Simulation summary

compound, case, theory, remark, energy relative to the wurtzite phase [meV per formula unit]
"Zn0.67Mg0.33O, layered hexagonal, buckling suppressed by constraint, Ce dopant on 4.17% and compensating V_cation on 4.17% of cation sites", "stress-free, one quasi-random Zn28Mg16Ce2O48 cell", r²SCAN, not checked against measurements, 35.6
zb-GaN:Nd with Nd on 25% of cation sites, "stress-free, one quasi-random Ga36Nd12N48 cell", HSE06 on r2SCAN+rVV10 geometries, not checked against measurements, 80.6